{"compound": "amorphous InGaZnO4", "system": "O atom (bonded to 2 In and 1 Ga; to 2 In, 1 Ga and 1 Zn without the defect; 3.32 Å from the defect) at interstitial H (charge -1; as a hydroxyl; nearest metals Ga at 2.3 Å, In at 2.4 Å, Ga at 2.4 Å, Ga at 2.6 Å and In at 3.0 Å)", "method": "r2SCAN", "remark": "not checked against measurements; a learned potential made the glass; metals trap two of the electrons, and in HSE06 such forms are almost never as stable as charge +1; includes a lasting rearrangement of the glass; without the cell's charged background, about 0.2 eV higher per unit of positive charge; with the core hole its sign may differ", "O 1s binding energy shift in the initial-state approximation, relative to the O mean in the pristine film [eV]": -0.20, "O 1s BE shift (initial state only, same atom, defective minus pristine) [eV]": -0.50}